Simulation summary

Q: What does ωB97X-D3(BJ) give for the saddle point for the gas-phase Zr(CH3O)2Cl2 + CH3OH → Zr(CH3O)3Cl + HCl protonolysis reaction (S = 0 pathway)?
A: The Zr···Cl separation in the bond undergoing cleavage is 3.02 angstrom, the Mayer bond index of the breaking Zr···Cl bond is 0.27, the H···O separation in the bond undergoing cleavage is 1.53 angstrom, the Mayer bond index of the breaking H···O bond is 0.14, the d(Zr–O) of the forming bond is 2.01 angstrom and the Mayer bond order of the developing zirconium–oxygen bond is 0.70.